Computed values

Calculations on the gas-phase formation of GeCl<sub>3</sub>N(CH<sub>3</sub>)<sub>2</sub> and SiH<sub>3</sub>Cl from GeCl<sub>4</sub> and SiH<sub>3</sub>N(CH<sub>3</sub>)<sub>2</sub> via ligand exchange with PBE0-D3(BJ)//ωB97X-D3(BJ) (remark: not checked against measurements) yield a molar reaction enthalpy Δ<sub>r</sub>H at T = 298 K of -10.9 kJ/mol. Calculations on the reaction OSiO* → SiO* + O* on Si-terminated PtSi(011) (axes b < a < c) with harmonic transition-state theory on r2SCAN+rVV10//rev-vdW-DF2 (remark: the same calculation in rev-vdW-DF2 missed its lab check on barriers; the surface itself rearranges) yield a 300 °C reverse rate constant per site at unit coverages, log10(k/s⁻¹) of 9.8. Calculations on the Σ3 (55-1)/(117)[1-10] asymmetric tilt grain boundary in bcc Mo with r2SCAN (remark: this method missed its lab check) yield a grain boundary energy of 1.612 J m⁻² and an area-normalised excess volume of 0.19 angstrom. Calculations on a Zn atom (bonded to 4 O; 2.19 Å from the defect) at an O vacancy holding one H (charge +1; as H on metal; the missing O was bonded to 2 Ga and 1 Zn; nearest metals Ga at 1.8 Å, Zn at 2.2 Å, Ga at 2.8 Å, Ga at 3.1 Å and Ga at 3.3 Å) in amorphous Ga-Zn-O with Ga:Zn = 2:1 with r2SCAN (remark: not checked against measurements; a learned potential made the glass; without the cell's charged background, about 0.2 eV higher per unit of positive charge; with the core hole its sign may differ) yield an initial-state Zn 1s binding energy relative to the average for zinc in the defect-free film of 0.67 eV and a defect-induced initial-state shift in the Zn 1s binding energy of the same atom of 0.36 eV. With r2SCAN+rVV10//rev-vdW-DF2, we obtain for the reaction Rh(C2H4)(Cp)* → Rh(C2H4)* + (Cp)* on Si-terminated MnP-type RhSi(011) (axes b < a < c) (remark: the same calculation in rev-vdW-DF2 missed its lab check; the barrier may be far too high, as the path may not begin at the reactant's lowest pose; DFT didn't follow the whole path) an activation barrier relative to the adsorbed reactant of 0.64 eV. With r2SCAN, we obtain for Na<sub>Ga</sub> in CuAu-I Ga<sub>0.5</sub>Al<sub>0.5</sub>As (alloy with an ordered atomic arrangement) a minimum Na–As interatomic distance in charge state -1 of 2.66 angstrom and a displacement of Na from the lattice site in charge state -1 of 0.20 angstrom. With PBE0-D3(BJ)//ωB97X-D3(BJ), we obtain for the gas-phase dissociative ionization e⁻ + InCl2(NMe2) → InCl2 + NMe2⁺ + 2 e⁻ (remark: not checked against measurements; a ground state's spin is unsure; the ion is taken intact, though it has a lower isomer) a reaction threshold energy from thermochemistry at 0 K of 10.89 eV. With transition-state theory on r2SCAN+rVV10, we obtain for the reaction MoCl5 → MoCl4* + Cl* at a full inhibitor layer of 1-hexyne (bound by BuCCH → C6H9* + ½ H2; 5.6 per nm²), less one molecule per cell, on bare TiN(100) (1.78 nm² cell, gas at 10 Pa) (remark: not checked against measurements; from a constrained structure, not a true saddle; other bonds change too; the inhibitors move aside, over an unknown barrier; the top may be a constrained point on the way into the layer; with estimated vibrations) a log10(k_−1/s⁻¹) for the reverse step at 400 °C of -7.7. Calculations on an adlayer of atomic H on W(110) (1.14 nm² cell) with rev-vdW-DF2 yield a surface work function at 7.9 adsorbates/nm² of 4.80 eV, a mean net charge per adsorbate from Bader analysis, coverage 7.9 per nm² of -0.45 e, a surface work function at 10.5 adsorbates/nm² of 4.73 eV, a mean net charge per adsorbate from Bader analysis, coverage 10.5 per nm² of -0.45 e, a surface work function at 14.1 adsorbates/nm² of 4.61 eV and a mean net charge per adsorbate from Bader analysis, coverage 14.1 per nm² of -0.44 e. Calculations on a ferroelectric Pca2_1 Hf<sub>0.5</sub>Zr<sub>0.5</sub>O<sub>2</sub>(001) film sandwiched between N-terminated WN(0001) electrodes under short-circuit conditions (8 cation planes thick, ordered alloy, NiAs-type WN strained to fit the film, abrupt single-domain model, polarization counted from cubic fluorite, at the interface that the polarization points away from) with r2SCAN+rVV10 (remark: not checked against measurements; the electrode is strained by up to 7.2%; the relaxation didn't fully converge; an electrode reconstructed) yield an interfacial separation (outermost film cations to first electrode plane) of 3.81 angstrom, a buckling of the first electrode layer of 0.22 angstrom, an areal Bader charge density of the nearer half of the electrode of 2.50 e/nm², a ⟨q<sub>Bader</sub>⟩ of the film's outermost O atoms of -1.24 e and a maximum height of the film's O atoms above its outermost cation plane of 1.29 angstrom. With harmonic transition-state theory on r2SCAN+rVV10//rev-vdW-DF2, we obtain for the reaction Ru(acac)2(CO)2* → Ru(CH3C(O)CHC(CH2)O)(acac)(CO)2* + H* on Ru(0001) precovered with 5.0 H per nm² (1.59 nm² cell, acac: acetylacetonate) (remark: the same calculation in rev-vdW-DF2 missed its lab check on clean surfaces' barriers; the search may have missed a lower arrangement of the layer; any barrier to entering the layer is left out; may be too fast, as any rise to the separated fragments isn't counted) a common logarithm of the reaction probability per surface collision from the gas phase at 300 °C, layer blocking not included of 0.0. With r2SCAN+rVV10, we obtain for an F atom (in F4W; bonded to W; one of 2 alike) of reacted WF6 (split into F4W (on Al and Ru) and 2 × F (on Al and Ru)) on pristine RuAl (110) facet (adsorbate coverage of 1.00 per nm²) (remark: other products may be lower) a bond distance R(F–W) of 1.86 angstrom and a height z (z = 0 at the top heavy atom of the adsorbate-free surface) of 3.0 angstrom. Calculations on the removal of one surface atom as HfCl4(g) on HCl-adsorbed a-HfO<sub>2</sub> (5.0 HCl/nm², initially bare surface) (1.20 nm^2 surface supercell) with RPBE//r2SCAN+rVV10 (remark: not checked against measurements; a rebuilt layer, which a real surface needn't reach; an upper bound; one patch of a glass that a learned potential made) yield a lowest removal energy found among the sites, with any ligands supplied by the surface of 1.55 eV. Calculations on F<sub>O</sub> in theta-Al<sub>2</sub>O<sub>3</sub> (net charge 0, electron spin 1/2, host O site with 3 bonds to Al averaging 1.79 Å, symmetry close to Cs) with HSE06 (remark: this charge is never the stable one) yield a total net spin on aluminum atoms of 0.61 electrons, a total net spin on fluorine atoms of 0.11 electrons and a total net spin on oxygen atoms of 0.28 electrons. Calculations on an O atom (bonded to 2 Ga and 1 Zn at 1.86 to 1.96 Å) in amorphous In-Ga-Zn oxide (In:Ga:Zn = 1:2:1) (defect-free, quenched sample 3) with r2SCAN with semicore states (remark: such values missed their lab check; a learned potential made the glass) yield a ¹⁷O quadrupole coupling C_Q (eQV_zz/h) of 5.06 MHz. Calculations on Cu3Ti-type Cu<sub>3</sub>Sn (after r2SCAN structural relaxation, unit cell with a < c < b) with r2SCAN yield an average carrier speed at the Fermi level of 11.1 ×10⁵ m/s.